| compound | symmetry | theory | mass loss as O2 in the first decomposition step [%] |
|---|---|---|---|
| CaTiO3 | R-3, no. 148 | r²SCAN+U | 5.9 |